Simulation summary

Task: estimate the DFT-r2SCAN result for hexagonal InN (indium nitride) (space group P6_3mc, hexagonal) (wurtzite structure, in tension along [0001], other stresses relaxed) (remark: not checked against measurements).
Answer: engineering strain at the peak of the tensile stress–strain curve 16.3 %

Task: estimate the RPBE result for tetragonal RuO2 (ruthenium(IV) oxide) (space group P4_2/mnm, tetragonal) (rutile-type structure, in tension along [100], other stresses relaxed) (remark: not checked against measurements; in r2SCAN an instability sets in before the peak).
Answer: engineering strain at the peak of the tensile stress–strain curve 25 %

Task: estimate the RPBE result for IrAl3 (space group P63/mmc) (Na3As-type structure, in tension along [2-1-10], other stresses relaxed) (remark: not checked against measurements; in r2SCAN an instability sets in before the peak).
Answer: engineering strain at the peak of the tensile stress–strain curve 25 %

Q: What does RPBE give for cubic ZrN (zirconium nitride) (space group Fm-3m, cubic) (in tension along [111], other stresses relaxed) (remark: not checked against measurements; in r2SCAN an instability sets in before the peak)?
A: The engineering strain at the peak of the tensile stress–strain curve is 42.5 %.

Q: What does RPBE give for orthorhombic TiSi2 (titanium disilicide) (space group Cmcm, orthorhombic) (C49 structure, axes a < c < b, in tension along [010], other stresses relaxed) (remark: not checked against measurements)?
A: The engineering strain at the peak of the tensile stress–strain curve is 23.6 %.

Q: What does DFT-PBEsol give for hexagonal WC (tungsten carbide) (space group P-6m2, hexagonal) (WC-type structure, in tension along [0001], other stresses relaxed) (remark: not checked against measurements; in r2SCAN an instability sets in before the peak)?
A: The engineering strain at the peak of the tensile stress–strain curve is 30 %.

Task: estimate the DFT-r2SCAN result for InAs (space group F-43m) (in tension along [210], other stresses relaxed) (remark: not checked against measurements).
Answer: engineering strain at the peak of the tensile stress–strain curve 24 %

Q: What does RPBE give for MoSi2 (space group P6222) (C40 structure, in tension along [10-10], other stresses relaxed) (remark: not checked against measurements; treated as a metal, though r2SCAN gives it a small gap)?
A: The engineering strain at the peak of the tensile stress–strain curve is 13.9 %.

Task: estimate the RPBE result for tetragonal Pt2Si (diplatinum silicide) (space group I4/mmm, tetragonal) (in tension along [100], other stresses relaxed) (remark: not checked against measurements; the crystal gives way abruptly).
Answer: engineering strain at the peak of the tensile stress–strain curve 11.2 %

Q: What does DFT-r2SCAN give for orthorhombic Mo2C (dimolybdenum carbide) (space group Pbcn, orthorhombic) (ζ-Fe2N-type structure, axes a < c < b, in tension along [001], other stresses relaxed) (remark: not checked against measurements; in r2SCAN an instability sets in before the peak)?
A: The engineering strain at the peak of the tensile stress–strain curve is 20 %.

Q: What does RPBE give for hexagonal MoP (molybdenum phosphide) (space group P-6m2, hexagonal) (WC-type structure, in tension along [0001], other stresses relaxed) (remark: not checked against measurements; in r2SCAN an instability sets in before the peak)?
A: The engineering strain at the peak of the tensile stress–strain curve is 37.5 %.

Q: What does RPBE give for cubic CoAl (cobalt aluminide) (space group Pm-3m, cubic) (in tension along [110], other stresses relaxed) (remark: not checked against measurements; in r2SCAN an instability sets in before the peak)?
A: The engineering strain at the peak of the tensile stress–strain curve is 25 %.

Task: estimate the RPBE result for orthorhombic Cu3Sn (space group Pmmn, orthorhombic) (D0a structure, axes b < c < a, in tension along [001], other stresses relaxed) (remark: not checked against measurements).
Answer: engineering strain at the peak of the tensile stress–strain curve 15 %

Q: What does DFT-PBEsol give for SiO2 (space group P42/mnm) (rutile-type structure, in tension along [110], other stresses relaxed) (remark: not checked against measurements; in r2SCAN an instability sets in before the peak)?
A: The engineering strain at the peak of the tensile stress–strain curve is 15 %.